Calculated properties

According to PBEsol, Pt7Ni4 (P-1, No. 2) (under biaxial strain of +2% in the (010) plane) has a longest distance from Pt to its first shell of neighbours of 2.787 Å and a strain normal to the (010) plane of -1.927 %.

According to PBEsol, CoPt2Cu2Al (Fmm2, No. 42) (at 12 GPa) has a longest distance from Pt to its first shell of neighbours of 2.867 Å and a change in volume of -5.577 %.

At the r²SCAN level, Pt5Cu7 (Cm, No. 8) (under biaxial strain of +3% in the (001) plane) shows a longest distance from Pt to its first shell of neighbours of 2.797 Å and a strain normal to the (001) plane of -4.561 %.

According to r²SCAN, PdPtCu2O4 (P2/m, No. 10) (uniaxial strain ε = -2% along [001]) has a longest distance from Pt to its first shell of neighbours of 1.918 Å and a mean transverse strain of 1.074 %.

According to r²SCAN, Pt2AgAuGa4 (Pm) (-1% biaxial strain in the (010) plane) has a longest distance from Pt to its first shell of neighbours of 2.594 Å and a strain normal to the (010) plane of 1.485 %.

According to r²SCAN, PtZn7 (Fm-3m, No. 225) (under biaxial strain of +1% in the (110) plane) has a longest distance from Pt to its first shell of neighbours of 2.734 Å.

At the r²SCAN level, TiCoPtAl (Pmma) (+0.75% uniaxial strain along [010]) shows a longest distance from Pt to its first shell of neighbours of 2.860 Å and a mean transverse strain of -0.296 %.

At the r²SCAN+D3(BJ) level, Pt3Se4Te2 (Cm, No. 8) (at 3 GPa) shows a longest distance from Pt to its first shell of neighbours of 2.634 Å and a change in volume of -5.241 %.

According to r²SCAN+D3(BJ), PtS2Cl6 (P-1, No. 2) (at 1 GPa) has a longest distance from Pt to its first shell of neighbours of 2.307 Å and a change in volume of -5.384 %.

At the PBEsol level, Co2Pt5Ni3 (C2/m, No. 12) (under biaxial strain of +0.8% in the (001) plane) shows a longest distance from Pt to its first shell of neighbours of 2.679 Å and a strain normal to the (001) plane of -0.712 %.

At the PBEsol level, MnFePtNi5 (Amm2, No. 38) (uniaxial strain ε = +1% along [100]) shows a longest distance from Pt to its first shell of neighbours of 2.589 Å and a mean transverse strain of -0.348 %.

At the r²SCAN level, PdPt5 (C2/m, No. 12) (at 5 GPa) shows a longest distance from Pt to its first shell of neighbours of 2.794 Å and a change in volume of -1.830 %.

At the r²SCAN level, Mo3PtB4 (Pmmm) (+1% uniaxial strain along [100]) shows a longest distance from Pt to its first shell of neighbours of 2.354 Å and a mean transverse strain of -0.361 %.

At the r²SCAN level, Zr8Pt4Zn3Hg (Immm) (+3% biaxial strain in the (001) plane) shows a longest distance from Pt to its first shell of neighbours of 3.287 Å and a strain normal to the (001) plane of -3.193 %.

According to r²SCAN+D3(BJ), C16H12N2O8PtS4 (P-1) (at 8 GPa) has a longest distance from Pt to its first shell of neighbours of 2.293 Å and a change in volume of -20.17 %.

According to r²SCAN, Pt3Ni3Ge4 (Cm, No. 8) (at 2.5 GPa) has a longest distance from Pt to its first shell of neighbours of 2.856 Å and a change in volume of -1.447 %.